Computed values

crystal; case; functional; remark; result
Rh(CH2CHCH2)3* → Rh(CH2CHCH2)2(CH2CHCH)* + H* on Rh(111) precovered with 1.9 CH2CHCH2/nm²; slab area 1.57 × 10⁻¹⁴ cm² per cell; r2SCAN+rVV10//rev-vdW-DF2; "the same calculation in rev-vdW-DF2 missed its lab check on clean surfaces' barriers; the barrier may be far too high, as the path may not begin at the reactant's lowest pose; any barrier to entering the layer is left out; the slab's lower magnetic state isn't used"; energy of the transition state relative to the gas-phase reactant -0.85 eV
the reaction Ni(iPr-amd)2* → Ni(CH3CH(CH3)NC(CH2)NCH(CH3)CH3)(iPr-amd)* + H* on Ni/Si-terminated NiSi(111) precovered with 0.6 iPr-amd per nm²; 1.54 nm² cell, iPr-amd: N,N'-diisopropylacetamidinate; RPBE//rev-vdW-DF2; -; energy of the transition state relative to the gas-phase reactant 3.09 eV
reaction NiCp(NO)* → Ni(cyclo[CCHCHCHCH])(NO)* + H* on Ni-terminated δ-Ni2Si(100) (axes b < a < c) precovered with 5.7 CH3 per nm²; slab area 1.05 × 10⁻¹⁴ cm² per cell; RPBE//rev-vdW-DF2; the layer rearranges into a higher form than its reference, and a lower one may exist; energy of the transition state relative to the gas-phase reactant 1.58 eV
Ru(CH2CHCHCH2)(CO)3* → Ru(CH2CHCHCH2)(CO)2* + CO* on Ru(0001) precovered with 10.1 O atoms/nm²; slab area 1.59 × 10⁻¹⁴ cm² per cell; RPBE//rev-vdW-DF2; "the barrier may be too high, as the path starts above the reactants' lowest state; the saddle has no imaginary mode on a rigid slab"; energy of the transition state relative to the gas-phase reactant 1.56 eV
the reaction SiI3OC(CH3)(CHC(CH3)(O))* → acac* + SiI3* on Co/Si-terminated CoSi2(110); acac: acetylacetonate; optB88-vdW//rev-vdW-DF2; "the same calculation in rev-vdW-DF2 missed its lab check; a lower path, on which other bonds change too, may exist"; energy of the transition state relative to the gas-phase reactant -1.68 eV
Si3H8(ads) → SiH3SiHSiH3(ads) + H(ads) on WSi2(112) (tetragonal, Si termination, W precoverage 18.5 nm⁻²); slab area 1.24 × 10⁻¹⁴ cm² per cell; r2SCAN+rVV10//rev-vdW-DF2; "the same calculation in rev-vdW-DF2 missed its lab check on clean surfaces' barriers; the layer is metastable; only an estimate, as no saddle converged; a reactant or product has no intact minimum; the top lies below the separated reactants or products"; "energy of the transition state relative to the gas-phase reactant -7.80 eV; energy of the transition state less that on the clean surface, both relative to the gas -7.60 eV"
reaction Al(CH3)3* → Al(CH3)2* + CH3* on Al-terminated RuAl(100) precovered with 2.5 (EtCp) per nm²; slab area 1.61 × 10⁻¹⁴ cm² per cell; RPBE//rev-vdW-DF2; "the barrier may be far too high, as the path may not begin at the reactant's lowest pose; the saddle has no imaginary mode on a rigid slab; the layer rearranges into a higher form than its reference, and a lower one may exist; the search may have missed a lower arrangement of the layer; any barrier to entering the layer is left out"; energy of the transition state relative to the gas-phase reactant 2.20 eV
reaction Mo((CH3)3CN)2(N(CH3)2)2* → Mo((CH3)3CN)2(CH3NCH2)(N(CH3)2)* + H* on Mo(321) precovered with 9.0 NH per nm²; slab area 1.67 × 10⁻¹⁴ cm² per cell; rev-vdW-DF2; "this method missed its lab check on clean surfaces' barriers; the layer rearranges into a higher form than its reference, and a lower one may exist; the search may have missed a lower arrangement of the layer; any barrier to entering the layer is left out"; energy of the transition state relative to the gas-phase reactant -1.35 eV
the reaction IrCp(CO)2* → Ir(CO)2* + (Cp)* on Ir(111) precovered with 3.7 NH per nm²; 1.61 nm² cell; rev-vdW-DF2; "this method missed its lab check on clean surfaces' barriers; the layer has a lower arrangement that the search missed; the search may have missed a lower arrangement of the layer"; "energy of the transition state relative to the gas-phase reactant -2.47 eV; energy of the transition state less that on the clean surface, both relative to the gas 0.68 eV"
reaction Cu(hfac)(cod)* → Cu(cod)* + hfac* on Al-terminated θ-CuAl2(001) precovered with 21.9 Cu per nm²; 1.83 nm² cell, cod: 1,5-cyclooctadiene, hfac: hexafluoroacetylacetonate; rev-vdW-DF2; "this method missed its lab check on clean surfaces' barriers; the saddle has no imaginary mode on a rigid slab; the surface itself rearranges; counts from the reactant's rearranged layer; the layer is metastable; an earlier saddle may be higher"; energy of the transition state relative to the gas-phase reactant -1.98 eV
surface reaction CoH(PF3)4(ads) → Co(PF3)4(ads) + H(ads) on Co/Si-terminated CoSi(100) initially covered with CH3 at 5.1 per nm²; slab area 1.56 × 10⁻¹⁴ cm² per cell; RPBE//rev-vdW-DF2; the barrier may be too high, as the path starts above the reactants' lowest state; energy of the transition state relative to the gas-phase reactant 2.06 eV
reaction Ti(C6H6)2* → Ti(cyclo[CCHCHCHCHCH])(C6H6)* + H* on Si-terminated C54-TiSi2(111) precovered with 1.7 C6H6 per nm²; slab area 1.82 × 10⁻¹⁴ cm² per cell; RPBE//rev-vdW-DF2; "the barrier may be too low, as DFT didn't follow the whole path; any barrier to entering the layer is left out"; energy of the transition state relative to the gas-phase reactant 1.32 eV
the reaction AlH3(N(CH3)3)* → AlH3* + N(CH3)3* on Al-terminated Al3Ta(110) precovered with 7.2 CH3 per nm²; 1.4 nm² cell; rev-vdW-DF2; "this method missed its lab check on clean surfaces' barriers; the layer rearranges into a lower form than its reference; only an estimate, as no saddle converged"; "energy of the transition state relative to the gas-phase reactant -0.12 eV; energy of the transition state less that on the clean surface, both relative to the gas 0.91 eV"
SiH2I2(ads) → SiHI2(ads) + H(ads) on MoSi2(112) (tetragonal, Si termination, I precoverage 5.6 nm⁻²); slab area 1.24 × 10⁻¹⁴ cm² per cell; RPBE//rev-vdW-DF2; "the barrier may be far too high, as the path may not begin at the reactant's lowest pose; the surface itself rearranges; the layer rearranges into a higher form than its reference, and a lower one may exist; the search may have missed a lower arrangement of the layer"; energy of the transition state relative to the gas-phase reactant 2.79 eV
reaction AlH3(N(CH3)3)* → AlH3* + N(CH3)3* on Al/Rh-terminated RhAl(110) precovered with 5.9 Cl per nm²; slab area 1.01 × 10⁻¹⁴ cm² per cell; rev-vdW-DF2; "this method missed its lab check on clean surfaces' barriers; the barrier may be too high, as the path starts above the reactants' lowest state; only an estimate, as no saddle converged"; "energy of the transition state relative to the gas-phase reactant -1.73 eV; energy of the transition state less that on the clean surface, both relative to the gas 0.54 eV"
the reaction HF* → F* + H* on Si-terminated NbSi2(10-12) precovered with 16.3 F per nm²; 1.53 nm² cell; RPBE//rev-vdW-DF2; "the layer has a lower arrangement that the search missed; the barrier may be too high, as the path starts above the reactants' lowest state; the surface itself rearranges; the layer rearranges into a higher form than its reference, and a lower one may exist; may include a further rebuilding of the surface"; "energy of the transition state relative to the gas-phase reactant 1.67 eV; energy of the transition state less that on the clean surface, both relative to the gas 1.39 eV"
cleavage of TaF5* into TaF4* + F* on a TaSi2(10-12) slab terminated by Si and pre-covered by 6.5 CH3 per nm²; slab area 1.53 × 10⁻¹⁴ cm² per cell; RPBE//rev-vdW-DF2; "the surface itself rearranges; the layer rearranges into a higher form than its reference, and a lower one may exist; getting through the layer probably has a higher barrier"; energy of the transition state relative to the gas-phase reactant 1.71 eV
H2O* scission to OH* + H* on Si-terminated PtSi (011) (axis convention b < a < c) precovered by 15.8 Si nm⁻²; slab area 1.58 × 10⁻¹⁴ cm² per cell; RPBE//rev-vdW-DF2; "the surface itself rearranges; the search may have missed a lower arrangement of the layer"; "energy of the transition state relative to the gas-phase reactant 0.27 eV; energy of the transition state less that on the clean surface, both relative to the gas 0.07 eV"
the reaction Ti(CH3)Cl3* → Ti(CH2)Cl3* + H* on Al-terminated Al3Ti(110) precovered with 10.0 Cl per nm²; 1.4 nm² cell; optB88-vdW//rev-vdW-DF2; "the same calculation in rev-vdW-DF2 missed its lab check on clean surfaces' barriers; the layer has a lower arrangement that the search missed; the surface itself rearranges; the layer rearranges into a higher form than its reference, and a lower one may exist; may include a further rebuilding of the surface; a lower path may have been missed"; energy of the transition state relative to the gas-phase reactant 1.70 eV